We ran ωB97M-V//ωB97X-D3(BJ) on dissociative electron ionisation of an isolated SbHBr2 molecule giving neutral SbHBr, Br⁺ and 2 outgoing electrons (remark: not checked against measurements) and found that its reaction threshold energy from thermochemistry at 0 K is 14.33 eV.
When trisilicon tetranitride (space group P63/m) (β-Si3N4 structure, (10-10)[-12-10] shear, other stress components relaxed) is calculated with r2SCAN meta-GGA (remark: this method missed its lab check), the ratio of ideal shear strength to shear modulus is 0.239.
We ran r2SCAN on r2SCAN+rVV10 geometries on an unsupported 3-cation-layer (001) slab cleaved from ferroelectric o-Hf0.5Zr0.5O2 (Pca21) (clean slab, c as the polar axis, Hf layers alternating with Zr layers) (remark: not checked against measurements; includes the effect of the field from its faces' net charge; it may have no barrier to the lower form; only metastable) and found that its surface excess energy per unit area relative to the parent crystal, averaged over both sides is 2.299 J m-2 and its ΔE_tot w.r.t. the bulk P21/c phase is 1320.4 meV per cation.
We ran HSE06 on r2SCAN geometries on an O atom (bonded to 1 In, 1 Ga and 1 Zn; 3.11 Å from the defect) at an O vacancy holding one H (charge +1; as H on metal; the missing O was bonded to 1 In, 1 Ga and 2 Zn; nearest metals In at 2.0 Å, Zn at 2.3 Å, Zn at 2.4 Å, Ga at 2.7 Å and Zn at 3.5 Å) in a-In–Ga–Zn–O with cation ratio In:Ga:Zn = 1:1:2 (remark: such values missed their lab check; a learned potential made the glass; includes a lasting rearrangement of the glass) and found that its nuclear quadrupole coupling constant C_Q of ¹⁷O is 4.51 MHz.
When an O atom (bonded to 3 Ga; 3.43 Å from the defect) at interstitial H (charge -1; as a hydroxyl; nearest metals Ga at 2.4 Å, Ga at 2.4 Å, Ga at 2.8 Å, Ga at 3.2 Å and Ga at 3.4 Å) in amorphous Ga2O3 (a-Ga2O3) is calculated with r2SCAN meta-GGA (remark: not checked against measurements; a learned potential made the glass; metals trap two of the electrons, and in HSE06 such forms are almost never as stable as charge +1; includes a lasting rearrangement of the glass; without the cell's charged background, about 0.2 eV higher per unit of positive charge; with the core hole its sign may differ), the O 1s binding energy shift in the initial-state approximation, relative to the O mean in the pristine film is 0.09 eV and the O 1s binding energy shift in the initial-state approximation, relative to the same atom without the defect is -0.33 eV.
We ran transition-state theory on optB88-vdW//r2SCAN+rVV10 on the reaction O-[C3H9Si]* + HfCp(NMe2)3 → O-Hf(C5H5)(NMe2)2* + [C3H9Si]NMe2 (HfCp(NMe2)3 = (cyclopentadienyl)tris(dimethylamido)hafnium) at a full inhibitor layer of (dimethylamino)trimethylsilane (bound by SiMe3(NMe2) + H* → SiC3H9* + C2H7N; 2.8 per nm²) on amorphous SiO2 with 4.1 OH per nm² (1.45 nm² cell, gas at 10 Pa) (remark: not checked against measurements; an unconfirmed saddle; one patch of a glass that a learned potential made; the slab has a lower form; with estimated vibrations) and found that its base-10 logarithm of the per-site net rate in s⁻¹ at 150 °C, assuming no competing reactions is -28.9, its base-10 logarithm of the per-site net rate in s⁻¹ at 250 °C, assuming no competing reactions is -24.3 and its base-10 logarithm of the per-site net rate in s⁻¹ at 350 °C, assuming no competing reactions is -21.2.
We ran PBE0-D3(BJ)//ωB97X-D3(BJ) on the gas-phase ion-pair formation e⁻ + InCl2(NMe2) → InCl2⁻ + NMe2⁺ + e⁻ (remark: not checked against measurements; a ground state's spin is unsure; the ion is taken intact, though it has a lower isomer) and found that its reaction threshold energy from thermochemistry at 0 K is 7.67 eV.
We ran B2GP-PLYP-D3(BJ)//ωB97X-D3(BJ) on dissociative electron ionisation of an isolated NiCl2(OH2) molecule giving neutral NiCl(OH2), Cl⁺ and 2 outgoing electrons (remark: not checked against measurements; the double hybrid and the other functionals disagree) and found that its reaction threshold energy from thermochemistry at 0 K is 15.73 eV.
When charge-compensated Er-doped tetragonal HfO2 (P42/nmc) with Er on 6.25% of cation sites and vacancies on 1.56% of O sites (polar-phase (111) in-plane lattice, ε_∥ = -2%, this phase in its lowest-energy epitaxial orientation, single quasirandom Hf30Er2O63 supercell) is calculated with HSE06 on r2SCAN+rVV10 geometries (remark: not checked against measurements; the tetragonal cell is distorted, and is tetragonal only on average; 4f levels left out), the calculated energy gap (counting any defect levels) is 5.99 eV.
When the reaction Hf(NMe2)4 → C8H23HfN4* + H* (by C-H scission; Hf(NMe2)4 = tetrakis(dimethylamido)hafnium) at a full inhibitor layer of (dimethylamino)trimethylsilane (bound by SiMe3(NMe2) → SiC5H14N* + ½ H2; 2.0 per nm²), less one molecule per cell, on clean W(110) (supercell area of 1.48 nm²) is calculated with rev-vdW-DF2//r2SCAN+rVV10 (remark: not checked against measurements), the E(adsorbed products) − E(separated reactants) is -2.21 eV.
When the aqueous cleavage of the Si-N bond of Si(NH2)2F-NHSiH3 (a cluster model of silicon nitride) by HF (2 further explicit waters, etchant at 1 mol/L, associative path) is calculated with DLPNO-CCSD(T)/CBS//B3LYP-D4 plus ωB97M-V/SMD solvation (remark: this method missed its lab check), the Gibbs free energy of association of the separated reactants into the reactant complex at 25 °C is 28.3 kJ/mol, the relative Gibbs energy of intermediate 1 (adduct, 25 °C, separated reactants = 0) is -49.7 kJ/mol, the relative free energy ΔG of transition state 2 (Si–O bond making accompanied by 2 H transfers) at 25 °C with the separated reactants taken as zero is 17.3 kJ/mol, the second-intermediate free energy referenced to the free reactants (adduct, 25 °C) is -81.2 kJ/mol, the relative free energy ΔG of the adduct INT3 at 25 °C with the separated reactants as reference is -26.1 kJ/mol and the G_rel of the 4th TS (H transfer, 25 °C, zero at separated reactants) is -23.2 kJ/mol.
We ran B2GP-PLYP-D3(BJ)//ωB97X-D3(BJ) on the gas-phase dissociative electron attachment e⁻ + SiF4(NH3) → SiF3(NH3) + F⁻ (remark: not checked against measurements) and found that its reaction threshold energy from thermochemistry at 0 K is 3.46 eV.
When interstitial H near the SiO2/Si0.75Ge0.25(001) interface, with the Si0.75Ge0.25 strained to Si (amorphous SiO2 layer, 5.6 Å away from interface 1, bonded to 1 oxygen when the charge is +1 and to 1 silicon when it is -1) is calculated with HSE06 hybrid DFT (remark: one site in one model; its depth differs with its charge), the net spin magnetic moment in charge state -1 is 0.00 Bohr magnetons, the shortest bond length of the H atom, to Si, charge state -1 is 1.495 Å and the partial charge of the hydrogen atom from intrinsic atomic orbitals, charge state -1 is -0.24 e.
We ran ωB97X-D3(BJ) on gaseous HfF4(OMe2) (name: (dimethyl ether)tetrafluorohafnium) and found that its E_ZPE is 2.468 eV.
When a Ga atom (neighbours O at 1.84, 1.93, 1.94, 1.98 and 2.11 Å; nearest metal Zn at 2.91 Å; 4.17 Å from the defect) at interstitial H (charge 0; as H on metal; nearest metals Zn at 1.7 Å, Zn at 1.8 Å, Zn at 3.0 Å, Zn at 3.1 Å and Zn at 3.3 Å) in amorphous Ga-Zn mixed oxide with a molar Ga-to-Zn ratio of 1:5 is calculated with HSE06 on r2SCAN geometries (remark: a learned potential made the glass; this form is never the stable one in HSE06), the atomic s spin population ρ_s in the PAW sphere is -0.001 electrons, the p-orbital spin population in the atom's PAW sphere is 0.000 electrons and the d-projected spin population within the atomic PAW sphere is 0.001 electrons.
We ran r2SCAN ΔSCF on r2SCAN+rVV10 geometries on a surface Si atom (bonded to 4 Ni, and to N of the adsorbate; 0.2 Å above the adsorbate-free surface's top heavy atom) beside intact adsorbed N2O on clean (010)-oriented NiSi surface (Pnma convention, b shorter than a and c) (surface concentration Γ = 0.89 nm⁻²) (remark: its lab check passed, but had no case like this; the thin slab distorts; the surface is metastable, as it has a lower form; at best metastable, as a reacted form is lower; a bond of the surface opens) and found that its BE(Si 2p3/2) relative to the Fermi edge with single-line experimental calibration is 99.60 eV, its Si 2p3/2 relative binding energy (substrate line set to zero) is 0.03 eV, its Si 2p3/2 CLS in the initial-state approximation, relative to the substrate peak is 0.14 eV and its final-state contribution to the Si 2p3/2 core-level shift relative to the substrate peak is -0.11 eV.
We ran r2SCAN+rVV10 on BCl3 adsorbed on hydroxylated monoclinic HfO2(-111), with 2.3 terminal OH, 2.3 bridging OH and 2.3 H2O per nm² (coverage 0.76 per nm², intact) (remark: partly dissociated, with a bond stretched by over 18%; a bond of the surface opens) and found that its minimum Cl-Hf distance between adsorbate Cl and surface Hf is 2.71 Å, its minimum B-O distance between adsorbate B and surface O is 1.36 Å, its d_min(H···Cl) for O-H···Cl hydrogen bonds donated by the surface is 2.23 Å and its largest B-Cl bond length change upon adsorption is 0.323 Å.
We ran HSE06 hybrid DFT on V_N near the interface of coherently strained Al0.25Ga0.75N on GaN(0001) (3.5 Å into Al0.25Ga0.75N from interface 1, Ga-face GaN (0001) / Al0.25Ga0.75N, mixed 1 Al, 3 Ga coordination) (remark: one site in one model) and found that its net spin magnetic moment in charge state +3 is 0.00 Bohr magnetons and its d_min(Ga–Ga) across the vacancy, q = +3 is 3.85 Å.
We ran r2SCAN meta-GGA on InGaZnO4 (R3m) with H on 1.56% of the O sites (7.7×10²⁰ cm⁻³) (crystal with Ga and Zn in separate layers, periodic array of neutral dopants, site beside 1 Ga and 3 Zn, at the undoped r2SCAN lattice, site symmetry 3m) (remark: not checked against measurements) and found that its average H nearest-neighbor distance is 2.099 Å, its minimum nearest-neighbour distance of H is 1.903 Å, its maximum nearest-neighbor (NN) distance d_max of H is 2.686 Å, its H offset from the regular lattice position is 0.39 Å and its ⟨d_NN⟩ of the replaced atom in the pure host is 1.988 Å.
When adsorbed HF on Mo(110) with preadsorbed O at 6.2 atoms/nm² (A = 1.12 nm²) is calculated with rev-vdW-DF2, the nearest surface Mo distance from adsorbate F is 2.32 Å and the F–H bond distance in the adsorbate is 1.02 Å.
When a bilayer of WSSe (S-W-Se from the bottom) on MoSSe (Se-Mo-S from the bottom) in AbA CbC stacking (anion positions in capital letters, lowest plane first, strained to remove the lattice mismatch) is calculated with DFT-LDA (remark: not checked against measurements), the valence band edge referenced to the upper vacuum level is -4.719 eV and the E_CBM − E_vac (top side) is -3.833 eV.
We ran scalar-relativistic LDA on the B + Ni system (two neutral atoms in free space) (lowest electronic state found, relative to the separated-atom limit) (remark: not checked against measurements) and found that its pair potential V(r) at r = 0.8 Å is 44.34 eV, its pair potential V(r) at r = 0.9 Å is 23.18 eV, its pair potential V(r) at r = 1 Å is 11.31 eV, its pair potential V(r) at r = 1.1 Å is 4.279 eV, its pair potential V(r) at r = 1.2 Å is -0.021 eV and its pair potential V(r) at r = 1.3 Å is -2.643 eV.
We ran r2SCAN (VASP) on interstitial Na atom at a coherent twin interface on the (111) plane of gallium(III) arsenide (space group F-43m) (rotation-type twin boundary, +1 charge state, with respect to its preferred bulk site on the energetically favored side of the polar interface) (remark: not checked against measurements; uncertain by about 0.005 eV from the potential step across the fault) and found that its site energy at 7.0 Å from the fault center toward the anion face, next to 4 Ga and 6 As is 0.002 eV.
We ran HSE06 hybrid DFT on thiospinel CuIr2S4 (r2SCAN-optimized geometry) and found that its ρ₀λ product (constant mean free path approximation) is 25.6 ×10⁻¹⁶ Ω m².